Calculated properties

stishovite (SiO2) (space group P42/mnm)
functional: PBE
lattice constant a: 4.238 Å
c-axis length: 2.691 Å
mass density: 4.130 g/cc
mean nearest-neighbour distance: 1.774 Å
measured: a = 4.173, c = 2.672 Å (stishovite, quenched from high pressure, X-ray diffraction), density = 4.29 g/cm³ (stishovite (rutile structure), 298 K)

Pb3Ge (space group C2/m)
functional: PBE
DOS within ~0.2 eV of E_F: 0.563 states/eV per atom

Hf9Re4Fe (space group P6_3/mmc)
functional: PBE
formation energy: -0.31 eV per atom

MnI2, two-dimensional crystal
functional: PBEsol
lattice constant a: 4.044 Å
unit-cell parameter b: 7.041 Å
mean nearest-neighbour distance: 2.846 Å
vertical distance between the top and bottom atoms: 3.260 Å
shortest center-to-vertex distance in the I coordination polyhedron: 2.846 Å
largest I–ligand distance in the first coordination shell: 2.866 Å

GaAlP2 (space group P-4m2), +1.6% uniaxial strain along [100], other dimensions held
functional: PBE
remark: without LO-TO splitting
top zone-centre optical mode: 418 cm^-1

Li13Sn5 (space group P-3m1)
functional: r²SCAN+SOC
remark: doubtful: it includes the strain energy of another functional's geometry
formation energy: -0.44 eV per atom

Pb2ZrTiO6 (space group P4/mmm)
functional: PBE
remark: doubtful: the differences between the cells may be largely numerical noise or rounding
electron effective mass: 0.80 m0

LuAgF4 (space group R-3m)
functional: PBE
remark: doubtful
volume: 15.0 Å³ per atom